Computed values

crystal, space group, case, functional, remark, result
4H-carborundum, "P6_3mc, hexagonal", "vanadium at the Si position neighboring F at the C position, 4H polytype, charge -1, spin 3/2, on the hexagonal site of Si and the quasi-cubic site of C, about Cs symmetry, nucleus: V with 1 F at 1.97 Å and 3 C at 2.04 to 2.13 Å, part of the defect and with the most spin", DD-PBE0 on HSE06 geometries, -, spin density integrated over the atom's Voronoi cell 2.184 electrons
gaseous Sn(NH2)2, -, name: diamidotin, G0W0@ωB97X-D3(BJ)//ωB97X-D3(BJ), not checked against measurements, "BE of occupied level 8 (levels counted from the highest, degeneracies grouped) 25.7 eV"
Si dangling bond with two N and one O back bonds near the Si(001)/Si2N2O interface, -, "3.4 Å into the amorphous Si2N2O from interface 2, total charge 0, reaction: Si• + HF → Si-F + H", RPBE, "one path at one site in one model; the released atom ends up bonded, not free; an end point may not be fully relaxed; the climb out of an intermediate well exceeds this barrier; more than one step, with one saddle converged; the reactants have a lower arrangement; not checked against measurements", energy barrier from the initial state to the transition state 0.79 eV
"otherwise clean Si0.5Ge0.5(001)-2×1, strained to the lattice of Si (−2.0%)", -, "reaction SiH2Cl* → SiH2* + Cl* (decomposition of an adsorbed fragment; the group's Cl moves to a surface Si atom that is three or more bonds from its site, and its Si atom bonds to a surface Si atom that is two bonds from its site) at the two atoms of one dimer (Si-SiH2Cl and Si-Cl), 2.36 nm² cell", transition-state theory on rev-vdW-DF2//r²SCAN+rVV10, "r2SCAN+rVV10 missed its lab check on barriers; a state with two lone dangling bonds may have a lower, spin-polarized form; one random arrangement of the alloy; the reference surface relaxed to a lower form", log10 k (k in s⁻¹) at 400 °C 7.9; log10 k (k in s⁻¹) at 600 °C 8.8; log10 k (k in s⁻¹) at 800 °C 9.4; log10 k (k in s⁻¹) at 1000 °C 9.8